DFT results

Q: What does HSE give for SnGe6SeS4Te2 [Imm2, orthorhombic] (remark: doubtful: it includes the strain energy of another functional's geometry)?
A: The energy of mixing from SnGe6Se5Te2 and SnGe6S5Te2 in the Imm2 structure is 6.964 meV/atom.

Q: What does GGA-PBEsol give for SnGe6Se2S3Te2 [Imm2, orthorhombic] (remark: doubtful: the cell and its end members may not have kept one structure)?
A: The energy of mixing from SnGe6Se5Te2 and SnGe6S5Te2 in the Imm2 structure is 7.141 meV/atom.

Q: What does BLYP give for SnGe6Se3S2Te2 [Imm2, orthorhombic] (remark: doubtful: it includes the strain energy of another functional's geometry)?
A: The energy of mixing from SnGe6Se5Te2 and SnGe6S5Te2 in the Imm2 structure is 1.599 meV/atom.